c-silicon, vacancy–indium complex (v_Si–In_Si), charge -2, spin 1/2, about C2h symmetry, nucleus: Si with 4 Si at 2.35 to 2.37 Å, 2.35 Å from the atom with the most spin, mean of 4 alike / HSE06 (remark: the isotropic part lacks core polarization) / isotropic HFCC of ²⁹Si 0.66 MHz / ²⁹Si anisotropic HFCC A_aniso (A∥ = A_iso + 2A_aniso) -2.20 MHz
β-silicon nitride, gold interstitial defect, charge -2, spin 1/2, about Cs symmetry, nucleus: Si with 4 N at 1.74 to 1.79 Å, 2.92 Å from the atom with the most spin / HSE06 (remark: this charge is never the stable one; the isotropic part lacks core polarization) / isotropic HFCC of ²⁹Si -10.3 MHz / ²⁹Si anisotropic HFCC A_aniso (A∥ = A_iso + 2A_aniso) -0.69 MHz
zinc-blende SiGe (F-43m), B on Ge's site next to interstitial H, an ordered alloy, charge -1, spin 1/2, about C3v symmetry, nucleus: Si with 4 Ge at 2.39 to 2.41 Å, 3.71 Å from the atom with the most spin, mean of 3 alike / r2SCAN on HSE06 geometries (remark: this charge is never the stable one; probably depends on the cell's size; the isotropic part lacks core polarization) / isotropic HFCC of ²⁹Si -33.3 MHz / ²⁹Si anisotropic HFCC A_aniso (A∥ = A_iso + 2A_aniso) -1.28 MHz
sinoite (disilicon dinitride oxide), hydrogen–oxygen complex (H_i–O_N), charge -1, spin 1/2, about C1 symmetry, nucleus: Si with 1 O at 1.76 Å, 3 N at 1.77 to 1.82 Å and 1 Si at 2.48 Å, with the most spin / HSE06 (remark: this charge is never the stable one; the isotropic part lacks core polarization) / isotropic HFCC of ²⁹Si -463 MHz / ²⁹Si anisotropic HFCC A_aniso (A∥ = A_iso + 2A_aniso) -28.6 MHz
α-quartz silica, technetium substitutional on silicon, charge +2, spin 1/2, about C2 symmetry, nucleus: Si with 4 O at 1.60 to 1.64 Å, 4.39 Å from the atom with the most spin, mean of 2 alike / r2SCAN on HSE06 geometries (remark: the isotropic part lacks core polarization) / isotropic HFCC of ²⁹Si -0.22 MHz / ²⁹Si anisotropic HFCC A_aniso (A∥ = A_iso + 2A_aniso) -0.18 MHz
4H-silicon carbide, vacancy–oxygen complex (v_Si–O_C), 4H polytype, charge 0, spin 1, on the hexagonal site of C and the quasi-cubic site of Si, about Cs symmetry, nucleus: Si with 4 C at 1.82 to 1.92 Å, 3.67 Å from the atom with the most spin / PBEsol on HSE06 geometries (remark: the isotropic part lacks core polarization) / isotropic HFCC of ²⁹Si 8.37 MHz / ²⁹Si anisotropic HFCC A_aniso (A∥ = A_iso + 2A_aniso) 0.01 MHz